Computed values

ordered Rb2Se0.5Te0.5 (R-3m, no. 166) | r2SCAN (remark: doubtful) | hole effective mass (harmonic mean over directions) 2.691 m_0
Sr2AlAu (Amm2, no. 38) | WC | ΔHf -0.52 eV per atom